rock-salt RbBr (space group No. 225), (001) face, 13.6 Å film / HSE06 / calculated band gap: 5.35 eV; vs expt.: bulk RbBr (rocksalt, Fm-3m): band gap = 7.4 eV
HfGe2N4 (space group No. 227) / PET-OMat-S+D3(BJ) (machine-learned potential) / energy of mixing from Ge3N4 and Hf3N4 in the Fd-3m structure: 180.1 meV/atom